DFT results

compound, theory, result
BiOCl/Sb2Te3 van der Waals heterostructure, HSE06 with r2SCAN's spin-orbit shift, calculated bandgap of Sb2Te3 0.718 eV; calculated bandgap of BiOCl 3.51 eV
PtSe2 on ZrNI, HSE06 with r2SCAN's spin-orbit shift, calculated bandgap of ZrNI 1.17 eV; calculated bandgap of PtSe2 1.74 eV